Simulation summary

compound  case  method  remark  shortest bond between an Rh atom of the adsorbate and an Rh atom of the surface [Å]  d_Rh–C of the adsorbed species [Å]  d_C–O of the adsorbed species [Å]
Rh(CO)* on O-precovered Rh(111), 7.9 O nm⁻²  1.01 nm² cell  rev-vdW-DF2  the layer rearranges into a higher form than its reference, and a lower one may exist; the search may have missed a lower arrangement of the layer  2.51  1.87  1.15